| compound | case | theory | atoms-in-molecules (AIM) charge on N in the ground state [e] | Q_Bader of N (final state, incl. core-hole charge) [e] |
|---|---|---|---|---|
| β-Si3N4(0001) with 6.0 NH2 and 6.0 NH per nm² | surface N atom (bonded to 2 H and Si, and to Si of the adsorbate; donating an H bond to N; level with the adsorbate-free surface's top heavy atom) beside intact adsorbed SiCl4, coverage 0.67 per nm² | r²SCAN on r²SCAN+rVV10 geometries | -1.80 | -1.56 |